Calculated properties

the nickel aluminum phosphide Ni7AlP2 (I4/mmm) was studied in r²SCAN, where its plasma frequency ω_p equals 4.11 eV, its √⟨v_F²⟩ equals 3.91 ×10⁵ m/s, its ρ·λ equals 13.8 ×10⁻¹⁶ Ω m², its smallest principal plasma frequency equals 3.87 eV, its ω_p,max equals 4.23 eV and its product of resistivity and electron mean free path along the most favourable axis equals 12.3 ×10⁻¹⁶ Ω m². As2N3Sr8 (C2/m) was studied in r²SCAN+rVV10, where its plasma frequency ω_p equals 0.96 eV, its √⟨v_F²⟩ equals 3.16 ×10⁵ m/s, its ρ·λ equals 200 ×10⁻¹⁶ Ω m², its smallest principal plasma frequency equals 0.78 eV, its ω_p,max equals 1.14 eV and its product of resistivity and electron mean free path along the most favourable axis equals 119 ×10⁻¹⁶ Ω m². intermetallic ScPdCuGa (F-43m) was studied in r²SCAN, where its plasma frequency ω_p equals 5.13 eV, its √⟨v_F²⟩ equals 5.63 ×10⁵ m/s and its ρ·λ equals 11.0 ×10⁻¹⁶ Ω m². intermetallic Au6Ga2Al (P-62m) was studied in r²SCAN, where its plasma frequency ω_p equals 6.82 eV, its √⟨v_F²⟩ equals 10.5 ×10⁵ m/s, its ρ·λ equals 11.8 ×10⁻¹⁶ Ω m², its smallest principal plasma frequency equals 6.57 eV, its ω_p,max equals 7.29 eV and its product of resistivity and electron mean free path along the most favourable axis equals 10.8 ×10⁻¹⁶ Ω m². the silver tin vanadium sulfide Ag2SnV3S6 (P-62m) was studied in r²SCAN, where its plasma frequency ω_p equals 2.00 eV, its √⟨v_F²⟩ equals 2.18 ×10⁵ m/s, its ρ·λ equals 28.7 ×10⁻¹⁶ Ω m², its smallest principal plasma frequency equals 1.99 eV, its ω_p,max equals 2.01 eV and its product of resistivity and electron mean free path along the most favourable axis equals 26.7 ×10⁻¹⁶ Ω m². Within r²SCAN, intermetallic In7Sn3Bi2 (P2/m) is found to have a plasma frequency ω_p of 6.78 eV, a √⟨v_F²⟩ of 10.3 ×10⁵ m/s, a ρ·λ of 11.9 ×10⁻¹⁶ Ω m², a smallest principal plasma frequency of 6.65 eV, an ω_p,max of 6.95 eV and a product of resistivity and electron mean free path along the most favourable axis of 11.4 ×10⁻¹⁶ Ω m². Within r²SCAN+rVV10, Tl4TeSe5 (I4/m) is found to have a plasma frequency ω_p of 3.84 eV, a √⟨v_F²⟩ of 5.49 ×10⁵ m/s, a ρ·λ of 19.3 ×10⁻¹⁶ Ω m², a smallest principal plasma frequency of 2.97 eV, an ω_p,max of 5.16 eV and a product of resistivity and electron mean free path along the most favourable axis of 11.3 ×10⁻¹⁶ Ω m². intermetallic MgTiAu4 (P4/mmm) was studied in r²SCAN, where its plasma frequency ω_p equals 3.70 eV, its √⟨v_F²⟩ equals 4.78 ×10⁵ m/s, its ρ·λ equals 18.2 ×10⁻¹⁶ Ω m², its smallest principal plasma frequency equals 3.44 eV, its ω_p,max equals 3.82 eV and its product of resistivity and electron mean free path along the most favourable axis equals 17.7 ×10⁻¹⁶ Ω m². intermetallic Mg7Au (Fm-3m) was studied in r²SCAN, where its plasma frequency ω_p equals 7.14 eV, its √⟨v_F²⟩ equals 9.87 ×10⁵ m/s and its ρ·λ equals 10.2 ×10⁻¹⁶ Ω m². Within r²SCAN, intermetallic Ba2Ag5Al3 (Ibam) is found to have a plasma frequency ω_p of 3.14 eV, a √⟨v_F²⟩ of 4.29 ×10⁵ m/s, a ρ·λ of 23.8 ×10⁻¹⁶ Ω m², a smallest principal plasma frequency of 2.75 eV, an ω_p,max of 3.55 eV and a product of resistivity and electron mean free path along the most favourable axis of 18.8 ×10⁻¹⁶ Ω m². CLaMoSi2W (Pmmm) was studied in r²SCAN, where its plasma frequency ω_p equals 3.86 eV, its √⟨v_F²⟩ equals 4.93 ×10⁵ m/s, its ρ·λ equals 16.9 ×10⁻¹⁶ Ω m², its smallest principal plasma frequency equals 3.25 eV, its ω_p,max equals 4.15 eV and its product of resistivity and electron mean free path along the most favourable axis equals 15.1 ×10⁻¹⁶ Ω m². ZrRuPdGa (I-4m2) was studied in r²SCAN, where its plasma frequency ω_p equals 4.66 eV, its √⟨v_F²⟩ equals 6.97 ×10⁵ m/s, its ρ·λ equals 15.9 ×10⁻¹⁶ Ω m², its smallest principal plasma frequency equals 1.74 eV, its ω_p,max equals 7.69 eV and its product of resistivity and electron mean free path along the most favourable axis equals 5.96 ×10⁻¹⁶ Ω m². Within r²SCAN, GePd2SiSr (P4/nmm) is found to have a plasma frequency ω_p of 5.02 eV, a √⟨v_F²⟩ of 6.38 ×10⁵ m/s, a ρ·λ of 12.7 ×10⁻¹⁶ Ω m², a smallest principal plasma frequency of 3.06 eV, an ω_p,max of 5.76 eV and a product of resistivity and electron mean free path along the most favourable axis of 9.56 ×10⁻¹⁶ Ω m². P2SSc3 (Immm) was studied in r²SCAN, where its plasma frequency ω_p equals 4.36 eV, its √⟨v_F²⟩ equals 7.15 ×10⁵ m/s, its ρ·λ equals 18.8 ×10⁻¹⁶ Ω m², its smallest principal plasma frequency equals 4.15 eV, its ω_p,max equals 4.60 eV and its product of resistivity and electron mean free path along the most favourable axis equals 17.4 ×10⁻¹⁶ Ω m². intermetallic Mg2CuAu4Sn (R-3m) was studied in r²SCAN, where its plasma frequency ω_p equals 7.05 eV, its √⟨v_F²⟩ equals 11.3 ×10⁵ m/s, its ρ·λ equals 11.5 ×10⁻¹⁶ Ω m², its smallest principal plasma frequency equals 6.88 eV, its ω_p,max equals 7.13 eV and its product of resistivity and electron mean free path along the most favourable axis equals 11.2 ×10⁻¹⁶ Ω m². Within r²SCAN, intermetallic Ce3NiPt2In3 (P-62m) is found to have a plasma frequency ω_p of 2.62 eV, a √⟨v_F²⟩ of 1.95 ×10⁵ m/s, a ρ·λ of 19.7 ×10⁻¹⁶ Ω m², a smallest principal plasma frequency of 2.24 eV, an ω_p,max of 3.24 eV and a product of resistivity and electron mean free path along the most favourable axis of 12.1 ×10⁻¹⁶ Ω m². intermetallic AgAu3Zn5 (P63/mcm) was studied in r²SCAN, where its plasma frequency ω_p equals 6.33 eV, its √⟨v_F²⟩ equals 11.5 ×10⁵ m/s, its ρ·λ equals 15.0 ×10⁻¹⁶ Ω m², its smallest principal plasma frequency equals 6.31 eV, its ω_p,max equals 6.37 eV and its product of resistivity and electron mean free path along the most favourable axis equals 14.2 ×10⁻¹⁶ Ω m². intermetallic TiMo2 (I4/mmm) was studied in r²SCAN, where its plasma frequency ω_p equals 6.10 eV, its √⟨v_F²⟩ equals 5.64 ×10⁵ m/s, its ρ·λ equals 7.78 ×10⁻¹⁶ Ω m², its smallest principal plasma frequency equals 4.25 eV, its ω_p,max equals 6.84 eV and its product of resistivity and electron mean free path along the most favourable axis equals 6.21 ×10⁻¹⁶ Ω m². Within r²SCAN, the iron nickel boride Fe3Ni3B2 (P21) is found to have a plasma frequency ω_p of 2.70 eV, a √⟨v_F²⟩ of 2.18 ×10⁵ m/s, a ρ·λ of 18.5 ×10⁻¹⁶ Ω m², a smallest principal plasma frequency of 2.50 eV, an ω_p,max of 2.88 eV and a product of resistivity and electron mean free path along the most favourable axis of 16.4 ×10⁻¹⁶ Ω m². Within r²SCAN, Ca3MgZn3 (C2/m) is found to have a plasma frequency ω_p of 3.99 eV, a √⟨v_F²⟩ of 4.79 ×10⁵ m/s, a ρ·λ of 16.4 ×10⁻¹⁶ Ω m², a smallest principal plasma frequency of 3.33 eV, an ω_p,max of 4.67 eV and a product of resistivity and electron mean free path along the most favourable axis of 13.1 ×10⁻¹⁶ Ω m². intermetallic V5Mo4Al (P4/mmm) was studied in r²SCAN, where its plasma frequency ω_p equals 3.83 eV, its √⟨v_F²⟩ equals 4.10 ×10⁵ m/s, its ρ·λ equals 15.1 ×10⁻¹⁶ Ω m², its smallest principal plasma frequency equals 1.99 eV, its ω_p,max equals 4.48 eV and its product of resistivity and electron mean free path along the most favourable axis equals 11.3 ×10⁻¹⁶ Ω m². Within r²SCAN, intermetallic CuAg2Zn3 (Cmmm) is found to have a plasma frequency ω_p of 7.67 eV, a √⟨v_F²⟩ of 12.1 ×10⁵ m/s, a ρ·λ of 10.6 ×10⁻¹⁶ Ω m², a smallest principal plasma frequency of 6.93 eV, an ω_p,max of 8.31 eV and a product of resistivity and electron mean free path along the most favourable axis of 9.28 ×10⁻¹⁶ Ω m². intermetallic ScFe4Sn (F-43m) was studied in r²SCAN, where its plasma frequency ω_p equals 3.12 eV, its √⟨v_F²⟩ equals 1.94 ×10⁵ m/s, its ρ·λ equals 12.6 ×10⁻¹⁶ Ω m² and its spin polarization of the current equals 57 %. Within r²SCAN, intermetallic Ca4Pt2Zn3 (C2/m) is found to have a plasma frequency ω_p of 3.37 eV, a √⟨v_F²⟩ of 4.62 ×10⁵ m/s, a ρ·λ of 21.7 ×10⁻¹⁶ Ω m², a smallest principal plasma frequency of 2.72 eV, an ω_p,max of 3.74 eV and a product of resistivity and electron mean free path along the most favourable axis of 18.5 ×10⁻¹⁶ Ω m².